r2SCAN predicts that hcp Cu (no spin) has a formation enthalpy of 0.01 eV/atom. r2SCAN gives Ru₄GaAl₄Ge (Pmma) a bulk modulus B of 196 GPa. r2SCAN predicts that La3SnN (R-3m) has a bulk modulus B of 60 GPa. r²SCAN+rVV10 gives AgAlSeS (P1) a V/N of 22.6 Å³ per atom.